Computed values

Q: What does DFT-LDA give for Lu2AsPO8 [I-4m2]?
A: The formation energy is -2.97 eV per atom.

Q: What does vdW-DF-cx give for TaV₂N₃ [P6₃mc, hexagonal] (remark: doubtful: it includes the strain energy of another functional's geometry)?
A: The formation energy is -0.94 eV per atom.

Q: What does HSE give for CdLaYAl [F4̄3m, cubic]?
A: The formation energy is -0.43 eV per atom.

Task: estimate the SevenNet-l3i5 (machine-learned potential) result for MgPtPdSn [F4̄3m, cubic].
Answer: formation energy -0.68 eV per atom

Q: What does DFT-LDA give for Y₄In₂O₉ [Cm, monoclinic] (remark: doubtful: it includes the strain energy of another functional's geometry)?
A: The formation energy is -3.23 eV per atom.

Task: estimate the r²SCAN result for Na₂SnAs₂ [P3̄m1, trigonal].
Answer: formation energy -0.23 eV per atom

Task: estimate the SevenNet-l3i5 (machine-learned potential) result for MgCeCo2P2 [P-3m1].
Answer: formation energy -0.83 eV per atom

Q: What does HSE give for Cd₃Hg₂Zn₃S₈ [P3m1, trigonal]?
A: The formation energy is -0.69 eV per atom.

Q: What does DFT-LDA give for AuIn₃ [Pmm2, orthorhombic]?
A: The formation energy is -0.02 eV per atom.

Task: estimate the HSE result for La₂PdSi [Amm2, orthorhombic].
Answer: formation energy -0.88 eV per atom

Task: estimate the GGA-PBEsol result for Mo₄GeSn₃ [P6̄m2, hexagonal].
Answer: formation energy 0.21 eV per atom

Q: What does r2SCAN+D3(BJ)+SOC give for TiSn2 [I4/mcm]?
A: The formation energy is -0.22 eV per atom.